Ga₂Mo₂Ti (101) (#127), 9.1 Å thick by DFT-HSE06 (remark: doubtful: the cells may differ in a second way, such as a distortion that only some of them made, so their differences needn't come from the stated change) -> density of states within about 0.2 eV of the Fermi energy 0.361 states/eV per atom
BeO (#223), neutral oxygen self-interstitial, 48-atom simulation cell by DFT-HSE06 -> theoretical largest eigenvalue gap in the neighborhood of the Fermi level 7.054 eV, theoretical energy separation between the highest filled and lowest empty states 7.054 eV; vs experiment: undoped BeO (P63mc): band gap 10.6 eV